When HF2⁻-mediated Ge–Si bond scission in the SiGe model cluster GeH2(SiH3)-SiH3 in water (adduct-free direct pathway, 1 M etchant, 2 added explicit waters) is calculated with ωB97M-V/SMD//B3LYP-D4 (remark: this method missed its lab check), the Gibbs energy change ΔG for forming the prereaction complex from the separated reactants at 25 °C is 26.7 kJ mol⁻¹, the Gibbs energy of activation Δ‡G at 25 °C referenced to the separated reactants (Ge–F bond making, Ge–Si bond breaking, hydrogen transfer) is 155.5 kJ mol⁻¹ and the free energy of the product complex with respect to the isolated reactants at 25 °C is 11.8 kJ mol⁻¹.